First-principles data

| formula | theory | remark | result |
|---|---|---|---|
| CH₃CH(CH₃)NCHCH/NiSi(111) with mixed Ni/Si termination | r2SCAN+rVV10//rev-vdW-DF2 | the same calculation in rev-vdW-DF2 missed its lab check | formation energy (against CH4(g), NH3(g) and H2(g)) 3.20 eV |
| cyclo[C(O)CCHCHCCHCHCH2] adsorbed on Rh(211) | optB88-vdW//rev-vdW-DF2 | the same calculation in rev-vdW-DF2 missed its lab check | formation energy (against H2O(g), CH4(g) and H2(g)) 8.28 eV |